rev-vdW-DF2 run on subsurface H_i in PtSi(011) (Si termination), axes b < a < c, 1.3 H atoms/nm², most stable site up to 2.37 Å deep (remark: a host atom moved far off its site) finished: vertical offset of H above the highest atoms of the clean substrate = -2.45 Å, nearest-neighbor H–Pt distance = 1.78 Å, nearest-neighbor H–Si distance = 2.20 Å, Bader charge on H = -0.03 e
rev-vdW-DF2 run on transition state for inward diffusion of H at Al3Sc(111) with mixed Al/Sc termination, the most weakly bound atom of an adsorbed layer of 10.3 H atoms/nm² (9 per cell), with the others left on the surface, between its most stable site up to 2.15 Å deep and that 2.15 to 4.3 Å deep finished: vertical offset of H above the highest atoms of the clean substrate = -1.49 Å, nearest-neighbor H–Al distance = 1.80 Å, nearest-neighbor H–Sc distance = 1.95 Å, d(H–H) to the nearest other atom of the adlayer = 2.65 Å, Bader charge on H = -0.95 e
rev-vdW-DF2 run on H_ad on CoSi2(111) (Si termination), adsorbate density 10.1 H nm⁻² (5/cell), lowest-energy position of the weakest-bound atom, remaining adsorbates on the surface finished: vertical offset of H above the highest atoms of the clean substrate = 1.63 Å, nearest-neighbor H–Si distance = 1.51 Å, d(H–H) to the nearest other atom of the adlayer = 2.73 Å, Bader charge on H = -0.58 e
rev-vdW-DF2 run on subsurface interstitial H in stepped Ir(211), H adlayer at 9.6 at./nm² (7 at./cell), most weakly held atom buried at its energetically preferred site no more than 2.15 Å down, rest of the layer still on the surface finished: vertical offset of H above the highest atoms of the clean substrate = -1.82 Å, nearest-neighbor H–Ir distance = 1.77 Å, d(H–H) to the nearest other atom of the adlayer = 2.98 Å, Bader charge on H = -0.03 e
rev-vdW-DF2 run on H_Al in IrAl(110) (Al/Ir-terminated, site depth 2.2 Å), H sits at the side of the vacancy, whose formation is included finished: vertical offset of H above the highest atoms of the clean substrate = -1.32 Å, distance of H from the ideal lattice position = 0.92 Å, nearest-neighbor H–Ir distance = 1.76 Å, Bader charge on H = -0.05 e, maximum atomic displacement d_max in the host = 0.12 Å
rev-vdW-DF2 run on H_Ni in NiSi(111) (Ni/Si-terminated, site depth 0.3 Å), axes b < a < c, H sits at the side of the vacancy, whose formation is included finished: vertical offset of H above the highest atoms of the clean substrate = 1.21 Å, distance of H from the ideal lattice position = 2.28 Å, nearest-neighbor H–Si distance = 1.51 Å, Bader charge on H = -0.58 e, maximum atomic displacement d_max in the host = 0.35 Å
rev-vdW-DF2 run on H in place of one Si atom 4.4 Å below the Si-terminated tetragonal WSi2(112) surface, H sits at the side of the vacancy, whose formation is included finished: vertical offset of H above the highest atoms of the clean substrate = -4.05 Å, distance of H from the ideal lattice position = 0.86 Å, nearest-neighbor H–W distance = 1.78 Å, Bader charge on H = -0.27 e, maximum atomic displacement d_max in the host = 0.35 Å
rev-vdW-DF2 run on H_Mo in MoSi2(112) (tetragonal, Si-terminated, site depth 5.0 Å), H sits at the side of the vacancy, whose formation is included finished: vertical offset of H above the highest atoms of the clean substrate = -5.65 Å, distance of H from the ideal lattice position = 1.52 Å, nearest-neighbor H–Mo distance = 1.80 Å, nearest-neighbor H–Si distance = 1.90 Å, Bader charge on H = -0.40 e, maximum atomic displacement d_max in the host = 0.22 Å